A (1 0 0)-oriented surface of orthorhombic PtPdSi2 (Pmn21, No. 31) (thickness t = 7.1 Å) was studied in DFT-PBEsol, where its N(E) within ~0.4 eV of E_F equals 0.402 states/eV per atom. Within SCAN, Sn2S3Te (R-3m) (remark: doubtful: it includes the strain energy of another functional's geometry) is found to have a heat of formation of -0.32 eV atom⁻¹. Within DFT-PBE, zinc substituting for aluminum (next to 8 Al and 4 Ta) in tetragonal ordered Ta0.5Nb0.5Al3 (P4/mmm, No. 123) (4.17% Zn-doped) is found to have a N(E) within ~0.4 eV of E_F of 0.193 states/eV per atom. Within B3LYP, trigonal ordered Hf0.5Zr0.5S2 (P-3m1, No. 164) is found to have a computed widest band gap in the vicinity of the Fermi level of 2.028 eV and a computed highest occupied to lowest unoccupied eigenvalue gap of 2.028 eV. Within DFT-PBE, tetragonal ordered GaAs0.5P0.5 (P-4m2, No. 115) is found to have a length of lattice vector a of 3.977 Å and a c lattice constant of 11.24 Å. Ag (Fm-3m) was studied in PBE+SOC, where its N(E) within ~0.4 eV of E_F equals 0.277 states/eV per atom. C54-titanium disilicide was studied in vdW-DF-cx, where its N(E) within ~0.4 eV of E_F equals 0.352 states/eV per atom. Within AM05, the (110) surface of Li2AuGa (F-43m) (8.7 Å film) (remark: doubtful: it includes the strain energy of another functional's geometry) is found to have an E_surf of 0.99 J/m². Ga2AlBi3 (I-4m2) was studied in DFT-PBE (remark: doubtful: it includes the strain energy of another functional's geometry), where its heat of formation equals 0.04 eV atom⁻¹. Within DFT (r2SCAN), orthorhombic SnHfSi2O8 (Imm2, No. 44) is found to have an electron effective mass m* of 0.36 m₀. Mg2CdO3 (Immm) was studied in DFT-PBE, where its computed widest band gap in the vicinity of the Fermi level equals 1.628 eV and its computed highest occupied to lowest unoccupied eigenvalue gap equals 1.628 eV. monoclinic titanium orthosilicate (C2, No. 5) was studied in DFT-PBEsol, where its incompressibility equals 13 GPa. orthorhombic ZrHf2TiO8 (C222, No. 21) was studied in DFT-PBE, where its cell volume per atom equals 13.6 Å³/atom. Within DFT-PBEsol, a neutral tin antisite on the silicon site in orthorhombic SnGe3Si2N8 (Imm2, No. 44) (simulation box of 28 atoms) is found to have a computed widest band gap in the vicinity of the Fermi level of 1.966 eV and a computed highest occupied to lowest unoccupied eigenvalue gap of 1.966 eV. Within PET-OMat-S (machine-learned potential), gallium substituting for silicon (site 2 of 2) in monoclinic SnGe2Si3N8 (C2, No. 5) (on 1 of 6 sublattice sites) is found to have a substitution energy of 2.76 eV. Within DFT-PBE, a (11-20)-oriented surface of rhombohedral TiHfCN (R3m, No. 160) (thickness t = 4.7 Å) is found to have an E_surf of 3.21 J/m².